Crystal & Space group & Case & Theory & Remark & Result \\
\hline
LiCaZnF$_6$ & P312 & - & vdW-DF-cx & doubtful: a missing or small moment may come from starting with too little spin, or none & calculated electronic band gap 0.0 eV \\
La$_3$Au$_3$Sb$_2$AsH$_3$ & R3 & - & WC & doubtful: it includes the strain energy of another functional's geometry & ΔE$_{mix}$ vs. P3m1 LaAuAsH and P3m1 LaAuSbH 2.753 meV atom⁻¹ \\
VP (vanadium phosphide) & P6$_3$/mmc & from an initial WZ structure & MS2 & - & calculated electronic band gap 0.0 eV \\
Al$_2$NP & P-4m2 & - & r2SCAN+D3(BJ) & - & static ε$_r$ 11 \\